| Crystal | Space group | Case | Theory | Remark | Result |
|---|---|---|---|---|---|
| rhombohedral Bi | R-3m | holes | HSE06 + spin-orbit coupling | - | maximum power factor divided by relaxation time at 300 K 53 ×10¹⁰ W/(m K² s); maximum power factor divided by relaxation time at 600 K 140 ×10¹⁰ W/(m K² s); maximum power factor divided by relaxation time at 900 K 210 ×10¹⁰ W/(m K² s) |
| hexagonal Mo1 Te8 W3 | P-6m2 | - | r2SCAN + spin-orbit coupling | The undoped crystal's own electrons and holes change the coefficient by 10 μV/K or more up to 10¹⁸ per cm³ at 600 K and up to 10¹⁹ at 900 K, and the second set's often at heavier doping and lower temperature too. Those values hang on the gap, and on giving electrons and holes the same relaxation time. r2SCAN usually makes a gap too narrow | electrical conductivity per relaxation time σ/τ of the undoped material at 600 K 0.0090 ×10¹⁸ per Ω m s; electrical conductivity per relaxation time σ/τ of the undoped material at 900 K 0.15 ×10¹⁸ per Ω m s |
| monoclinic O15 Pb5 Ti1 Zr4 | Cm | - | r2SCAN | - | 46 component of the elastic stiffness tensor in Voigt notation 10.9 GPa |
| monoclinic Rb1 Sc5 Te8 | C2/m | - | r2SCAN+rVV10 | - | vibrational free energy at 50 K 22 meV per atom; vibrational free energy at 100 K 16 meV per atom; vibrational free energy at 200 K -10 meV per atom; vibrational free energy at 298 K -48 meV per atom; vibrational free energy at 600 K -207 meV per atom; vibrational free energy at 1000 K -478 meV per atom |
| orthorhombic Bi1 O4 Ta1 | Pnc2 | - | r2SCAN | - | frequency of the highest polar LO mode 759 1/cm |
| tetragonal Ag1 Al1 Cd2 O4 | I-42m | holes in the valence band | HSE06 + spin-orbit coupling | - | maximum power factor divided by relaxation time at 300 K 25 ×10¹⁰ W/(m K² s); maximum power factor divided by relaxation time at 600 K 43 ×10¹⁰ W/(m K² s); maximum power factor divided by relaxation time at 900 K 47 ×10¹⁰ W/(m K² s) |
| monoclinic Bi2 Ca2 O2 Se3 | C2/m | - | r2SCAN + spin-orbit coupling | The undoped crystal's own electrons and holes change the coefficient by 10 μV/K or more up to 10¹⁸ per cm³ at 900 K, and the second set's often at heavier doping and lower temperature too. Those values hang on the gap, and on giving electrons and holes the same relaxation time. r2SCAN usually makes a gap too narrow. HSE06 gives these bands a gap of 0.97 eV | intrinsic Seebeck coefficient along the direction of highest electrical conductivity at 600 K 313 μV K⁻¹; intrinsic Seebeck coefficient along the direction of highest electrical conductivity at 900 K 245 μV K⁻¹; undoped Seebeck coefficient along the second-best conducting direction at 600 K -128 μV K⁻¹; undoped Seebeck coefficient along the second-best conducting direction at 900 K -35 μV K⁻¹; thermopower S at 600 K (undoped, direction of third-highest electrical conductivity) 550 μV K⁻¹; thermopower S at 900 K (undoped, direction of third-highest electrical conductivity) 424 μV K⁻¹ |
| monoclinic Ba2 F2 O9 Ti4 | C2/m | at 300 K | r2SCAN | - | phonon frequency at 50% of cumulative κ_lat (grain size 100 nm) 82 1/cm; phonon frequency at 90% of cumulative κ_lat (grain size 100 nm) 343 1/cm |